According to optB88-vdW, Nb4ZnC2P (space group P-6m2) has a density of states within about 0.4 eV of the Fermi level of 0.334 states/eV per atom. According to GGA-PBEsol, the V_H⁰ defect in CaMnAsH (space group P4/nmm) (32 atoms per supercell, pure elements as reference) has a formation energy of 0.8 eV.